Simulation summary

Task: estimate the rev-vdW-DF2 result for CCHC(C)CHO adsorbed on Ru(10-11) (remark: this method missed its lab check).
Answer: formation energy (against CH4(g), H2O(g) and H2(g)) 4.58 eV

Task: estimate the HSE06 ΔSCF on r²SCAN+rVV10 geometries result for a Hf atom (in C11H24HfN3; bonded to 3 N and 5 C, and to O of the surface) of reacted HfCp(NMe2)3 (turned into C11H24HfN3 (with H from the slab, on O)) on hydroxylated monoclinic ZrO2(-111), with 4.5 bridging OH per nm² (coverage 0.75 per nm²) (remark: not checked against measurements; other products may be lower; less sure for a transition metal in a compound).
Answer: core-level Hf 4f7/2 binding-energy shift (relative to Hf bonded to 3 N and 5 C in gaseous HfCp(NMe2)3) 0.09 eV

Task: estimate the ωB97X-D3(BJ) result for gaseous IrClBr3⁻ (triplet, anion of: tribromochloroiridium).
Answer: Ir-Cl distance 2.277 Å, Ir-Br distance (center to ligand) 2.402 Å, smallest Br-Ir-Br angle 90 degrees, largest Br-Ir-Br angle 178 degrees, smallest Br-Ir-Cl angle 90 degrees and largest Br-Ir-Cl angle 179 degrees

Q: What does PBEsol give for P6_3mc ZnO (+1% biaxial strain in the (0001) plane of the film) (remark: not checked against measurements)?
A: The electromechanical coupling kt² is 8.9 %.

Q: What does RPBE//rev-vdW-DF2 give for BH2F adsorbed on Mo(321) (remark: the same calculation in rev-vdW-DF2 missed its lab check on binding energies)?
A: The harmonic free energy of adsorption at 10 Pa (200 °C) is -0.19 eV, the harmonic free energy of adsorption at 10 Pa (300 °C) is 0.06 eV and the harmonic free energy of adsorption at 10 Pa (400 °C) is 0.30 eV.

Task: estimate the PBEsol result for a (001) superlattice of rock-salt MgO and CaO (1 and 1 cation planes in turn, stress-free, space group P4/mmm) (remark: not checked against measurements).
Answer: lowest zone-center optical phonon (8-atom cell, no LO-TO splitting) 116 cm-1 and highest zone-center optical phonon (8-atom cell, no LO-TO splitting) 500 cm-1

Task: estimate the r2SCAN result for an O atom (bonded to 1 In, 1 Ga and 2 Zn; 2.97 Å from the defect) at an O vacancy holding two H (charge +2; as one H on metal and a hydroxyl; the missing O was bonded to 4 In; nearest metals In at 2.0 Å, In at 2.3 Å, In at 2.4 Å, In at 2.7 Å and In at 3.6 Å) in amorphous In-Ga-Zn oxide (In:Ga:Zn = 2:1:1) (remark: such values missed their lab check; a learned potential made the glass).
Answer: quadrupole coupling C_Q of ¹⁷O 2.99 MHz and field-gradient asymmetry η 0.71

Task: estimate the LAK on r²SCAN geometries result for an O atom (bonded to 1 In and 3 Ga at 1.85 to 2.36 Å) in amorphous phase of In-Ga-Zn-O with 2:2:1 cation stoichiometry (defect-free quenched configuration #5) (remark: such values missed their lab check; a learned potential made the glass).
Answer: quadrupole coupling C_Q of ¹⁷O 2.82 MHz

Q: What does HSE06-D3//r²SCAN+rVV10 give for H2 adsorbed on hydroxylated monoclinic HfO2(-111), with 2.3 terminal OH, 2.3 bridging OH and 2.3 H2O per nm² (coverage 0.76 per nm², intact) (remark: not checked against measurements)?
A: The adsorption energy (negative if bound) is -0.15 eV.

Task: estimate the r²SCAN ΔSCF on HSE06 geometries result for a Ga atom (bonded to 3 O at 1.91 to 2.00 Å and 1 In at 2.96 Å; 1.6 Å from the defect's centre; 6.6 Å into the amorphous InGaZnO4 from the interface) at an O vacancy (charge 0; 6.5 Å into the amorphous InGaZnO4 from the interface) in a stack of a-HfO2/a-InGaZnO4 stack (remark: atoms' shifts narrowly missed their lab check; one small model of the interface).
Answer: core-level Ga 2p binding-energy shift (relative to the same atom without the defect) -0.50 eV

Task: estimate the r2SCAN result for an O atom (bonded to 2 In and 1 Zn; 3.24 Å from the defect) at interstitial H (charge -1; as H on metal; nearest metals Zn at 1.6 Å, Zn at 2.0 Å, Ga at 2.5 Å, In at 3.2 Å and In at 3.2 Å) in amorphous phase of In-Ga-Zn-O with 4:2:3 cation stoichiometry (remark: not checked against measurements; a learned potential made the glass; usually not the lowest form at this charge; without the cell's charged background, about 0.2 eV higher per unit of positive charge; with the core hole its sign may differ).
Answer: initial-state O 1s binding-energy shift (relative to its element's mean in the defect-free film) 0.01 eV and initial-state O 1s binding-energy shift (relative to the same atom without the defect) -0.09 eV

Q: What does r²SCAN+rVV10 give for the reaction Si-H* + AlCl3 → Si-AlCl2* + HCl (ligand exchange on a hydrogen-ended surface) on silicon (111) surface with one Si–H bond per top-layer atom (A_cell = 1.15 nm²)?
A: The length of the new Al-Si bond in the product is 2.42 Å.

Task: estimate the ωB97X-D3(BJ) result for gaseous MoH5 (name: molybdenum pentahydride).
Answer: zero-point energy 0.934 eV, lowest harmonic wavenumber 341 cm-1 and highest harmonic wavenumber 2083 cm-1

Q: What does HSE06 (relaxed in HSE06) give for hydrogen interstitial defect in a-In-Zn-O, In/Zn = 1/2 (electron chemical potential at the CBM, ½H2 as the reservoir) (remark: a learned potential made the glass; not checked against measurements)?
A: The standard deviation over sites of the formation energy (charge +1) is 0.22 eV.

Q: What does r²SCAN+rVV10 give for the reaction Si-C + HF → Si-F + H-C of one molecule with one Si-C bond in amorphous Si42C10O64 cell representing H-free SiOC with 9 at.% C (at one 1.98 Å bond picked for a low product, with the attacked Si bonded to 3 O and 1 C, and the leaving C to 4 Si at angles of 108°, 108° and 120° to the bond, with the molecule beside it, before it reacts) (remark: the glass is a bond-switching model)?
A: The distance from the attacked Si to the leaving C is 1.98 Å, the distance from the attacked Si to the molecule's F is 5.30 Å, the distance from the molecule's F to the transferred H is 0.96 Å and the distance from the leaving C to the transferred H is 6.60 Å.

Task: estimate the PBE0-D3(BJ) result for the gas-phase reaction Sn(NH2)2(NMe2)2 → Sn(NH2)(NMe2)2 + NH2.
Answer: Sn-N distance to the leaving ligand in the reactant 2.028 Å, total Wiberg-Mayer bond order to the leaving ligand 0.82, relaxed force constant of the bond that breaks 258 N/m, Bader charge on the leaving ligand in the reactant -0.54 e and electronic dissociation energy to unrelaxed fragments 323 kJ/mol

Q: What does HSE06-D3(BJ)//r²SCAN+rVV10 give for the reaction O-Hf(NEt2)3* → O-Hf(NEt2)(NEtCHMe)* + HNEt2 (hydrogen transfer between ligands; following O-H* + Hf(NEt2)4 → O-Hf(NEt2)3* + HNEt2; the grafted Hf is bonded to one O and one OH of the surface) on silanol-terminated SiO2(101) in the α-cristobalite structure, α_OH = 4.9 OH/nm² (single silanols only) (in-plane supercell area 1.63 nm²) (remark: not checked against measurements; other bonds change too)?
A: The reverse barrier (from the adsorbed products) is 0.76 eV and the overall barrier (largest rise from any state to a later one, desorption included) is 1.84 eV.

Task: estimate the r²SCAN+rVV10 result for Ce-doped polar orthorhombic Hf0.5Zr0.5O2 (Pca2₁) with Ce on 6.25% of cation sites (in-plane cell vectors of the polar phase's (111) plane scaled by -3% biaxial strain, own orientation of lowest energy, one special quasi-random Hf15Zr15Ce2O64 cell).
Answer: volume per cation site 32.89 Å³ and mean in-plane stress (positive if tensile) -12.8 GPa

Q: What does rev-vdW-DF2 give for the reaction SiF2N(CH3)2* → N(CH3)2* + SiF2* on Co/Si-terminated CoSi(100) (remark: not checked against measurements)?
A: The reaction energy (each species adsorbed separately) is 0.59 eV.

Task: estimate the B2GP-PLYP-D3(BJ)//ωB97X-D3(BJ) result for gaseous VBr2⁻ (quintet, anion of: vanadium dibromide).
Answer: electronic energy of the triplet relative to the quintet 0.64 eV

Task: estimate the r²SCAN with HSE06 band edges result for an interstitial zinc atom (Zn_{i}) in tetragonal perovskite BaTiO3 (under the most favourable growth conditions for the dopant, Δμ_Zn = 0 eV relative to the elemental phase) (remark: the perfect host is probably unstable at 0 K; a lower state may be missing; not checked against measurements).
Answer: formation energy with Fermi level at valence band top (charge +2) -1.86 eV and formation energy with Fermi level in mid gap 1.44 eV

Task: estimate the ωB97M-V//r²SCAN+rVV10 with a CCSD(T) cluster correction result for the etch step (*N)2(*NH)SiF + HCOOH(g) → (*N)2SiF(OCHO)···*NH2 (HCOOH adding across the Si-N back bond (to *NH)) on β-Si3N4(0001) terminated with 6.0 NH2/nm² and 6.0 NH/nm² (1.50 nm² slab cell) (remark: not checked against measurements).
Answer: adsorption energy before reaction (negative if bound) -0.61 eV and reaction energy (from the separated reactants to the product) 0.54 eV

Q: What does r2SCAN give for an interstitial carbon atom (C_{i}) in anatase (TiO2)?
A: The Bader charge of the C atom (defect charge +4) is 2.35 e and the Bader charge of the C atom (defect charge 0) is 0.31 e.

Task: estimate the r²SCAN-D4//ωB97X-D3(BJ) result for the gas-phase dissociative ionization e⁻ + TaCl4(OtBu) → TaCl4 + OtBu⁺ (rearranged) + 2 e⁻ (remark: not checked against measurements).
Answer: thermochemical threshold energy at 0 K 10.16 eV

Task: estimate the ωB97X-D3(BJ) result for gaseous B(NMe2) (name: (dimethylamido)boron).
Answer: B-N distance 1.373 Å

Q: What does r2SCAN give for O vacancy in the vicinity of the a-Al2O3/a-ZrO2 interface (site in the amorphous ZrO2 film, 0.6 Å off interface 2, bonds to 1 aluminum and 3 zirconium) (remark: one site in one model; a nearby site is lower; a lower state of another sort isn't counted; a lower structure may be missing; the same calculation in HSE06 missed its lab check)?
A: The transition level above valence band of amorphous ZrO2 (+2/0) is 2.81 eV.

Task: estimate the HSE06 + Boltzmann transport with a constant mean free path result for Os2B3 (P63/mmc) (r2SCAN structure) (remark: the same calculation in r2SCAN missed its lab check).
Answer: apparent carrier density from the size of the mean Hall coefficient at 295 K 2.15 ×10²² cm⁻³ and Hall mobility at 295 K per nm of mean free path 1.83 cm²/(V s)

Q: What does rev-vdW-DF2 give for an ordered monolayer of the phosphonic acid C11H25O3P (R-PO(OH)2 → RPO3H* + ½ H2, R = undecyl) on pristine (110) facet of W (remark: this kind of calculation missed its lab check)?
A: The packing density with the lowest energy per molecule (out of 3.54, 4.04 and 4.72) is 4.72 molecules/nm².

Task: estimate the optB88-vdW//rev-vdW-DF2 result for the dissociation of SiClOC(CH3)(CHC(CH3)(O))* into SiOC(CH3)(CHC(CH3)(O))* and Cl* on Si-terminated IrSi(011) (lattice parameters b < a < c) (remark: the same calculation in rev-vdW-DF2 missed its lab check).
Answer: activation barrier from the adsorbed reactant 0.46 eV

Q: What does scalar-relativistic r²SCAN give for the Sr–Sr pair (neutral atoms, isolated) (lowest electronic state found, classical scattering by the repulsive part of the potential, Sr striking Sr at rest, by laboratory energy) (remark: not checked against measurements)?
A: The nuclear stopping cross section (at 200 eV) is 528 eV Å², the nuclear stopping cross section (at 600 eV) is 940 eV Å², the nuclear stopping cross section (at 2000 eV) is 1600 eV Å² and the nuclear stopping cross section (at 6000 eV) is 2490 eV Å².

Task: estimate the r2SCAN result for an O atom (bonded to 3 In; 3.47 Å from the defect) at interstitial H (charge -1; as H on metal; nearest metals In at 1.9 Å, In at 1.9 Å, In at 3.0 Å, In at 3.1 Å and In at 3.4 Å) in amorphous In-Zn oxide (In:Zn = 2:1) (remark: such values missed their lab check; a learned potential made the glass; the structure isn't a minimum in HSE06; usually not the lowest form at this charge).
Answer: quadrupole coupling C_Q of ¹⁷O 5.41 MHz and field-gradient asymmetry η 0.31

Q: What does r²SCAN (VASP) give for substitutional Hf on the Au site at the (111) intrinsic stacking fault in Au (Fm-3m, cubic) (vs. its position in the bulk host) (remark: not checked against measurements)?
A: The site energy (1.2 Å from the fault's middle, in hexagonal stacking) is 0.036 eV, the site energy (3.6 Å from the fault's middle, in cubic stacking) is 0.001 eV, the site energy (6.0 Å from the fault's middle, in cubic stacking) is 0.007 eV and the site energy (10.7 Å from the fault's middle, in cubic stacking) is 0.004 eV.